| Crystal | Space group | Case | Functional | Result | experiment |
|---|---|---|---|---|---|
| Pd2In3 | C2/m, No. 12 | P = 0.5 GPa | PBEsol | density of states within about 0.2 eV of the Fermi level 0.404 states/eV per atom | - |
| ZrS2 | Pca21, No. 29 | - | LDA | calculated band gap 0.8 eV | ZrS2 (P-3m1): band gap = 1.82 eV |